{"formula": "In2PdLu6", "sg": "No. 189", "xc": "r²SCAN", "mass density [g/cm3]": 9.847, "mean NN distance [angstrom]": 3.050, "a [angstrom]": 8.529, "unit cell dimension c [angstrom]": 3.710, "mean first-shell distance at the Lu site [angstrom]": 3.353}
{"formula": "Pb2CdSSe2", "sg": "I4mm", "case": "+1.6% biaxial strain in the (001) plane, other dimensions held", "xc": "GGA-PBEsol", "density of states within about 0.2 eV of the Fermi energy [states/eV per atom]": 0.082, "strain energy Es [meV/atom]": 5.014, "direction-averaged in-plane stress σip (positive for tension) [GPa]": 2.013}
{"formula": "PbMg6Ba2Si2", "sg": "No. 8", "case": "on the lattice of Ba2Mg6Si2Ge", "xc": "r²SCAN", "mean NN distance [angstrom]": 2.853, "mean Pb-site bond distance (CN = 5) [angstrom]": 2.911}
{"formula": "SnGa2ZnN4", "sg": "No. 6", "xc": "HSE", "average volume per atom [Å3/atom]": 12.4}
{"formula": "Al4AgCo2Ir", "sg": "No. 166", "case": "on the lattice of IrCo2NiAl4", "xc": "HSE", "calculated E_gap [eV]": 0.00}
{"formula": "PdLa", "sg": "No. 194", "xc": "HSE", "average volume per atom [Å3/atom]": 27.1}
{"formula": "Ni3Mo", "sg": "No. 194", "xc": "r²SCAN", "transverse sound velocity vt of the polycrystalline aggregate [km/s]": 3.185, "Debye characteristic temperature from elastic data [K]": 469.6}
{"formula": "InB4N3P2", "sg": "R3m", "xc": "GGA-PBEsol", "reflectance R at λ = 589 nm [%]": 22.01, "refractive index at 589 nm": 2.732, "extinction coefficient k at 589 nm": 0.291, "refractive index at 193 nm": 3.147, "extinction coefficient k at 193 nm": 1.986}
{"formula": "paramontroseite VO2", "sg": "Pnma", "xc": "PBEsol+SOC", "density of states within about 0.4 eV of the Fermi energy [states/eV per atom]": 0.525, "largest on-site spin moment [μ_B]": 1.021, "magnitude of the largest atomic orbital magnetic moment [μ_B]": 0.025}
{"formula": "PtIr8", "sg": "No. 139", "xc": "GGA-PBEsol", "remark": "without LO-TO splitting", "top zone-centre optical mode [cm⁻¹]": 198}
{"formula": "Ba3SSe2", "sg": "Immm", "case": "+4.5% shear strain between [001] and [100]", "xc": "TASK", "calculated E_gap [eV]": 3.39}
{"formula": "BiZrSr2O6", "sg": "No. 14", "xc": "SevenNet-l3i5 (machine-learned potential)", "formation energy per atom [eV/atom]": -2.51}